DFT results

- wurtzite ZnO (P63mc), Al on Zn's site next to a vacancy of Zn, charge +1, spin 1, about Cs symmetry, nucleus: Zn with 4 O at 1.94 to 2.00 Å, 2.0 Å from the atom with the most spin, mean of 2 alike, the higher in isotropic coupling's size of 2 such: PBEsol on HSE06 geometries quadrupole coupling constant of ⁶⁷Zn 11.5 MHz, spin-up minus spin-down electron count in the atom's Voronoi cell 0.018 electrons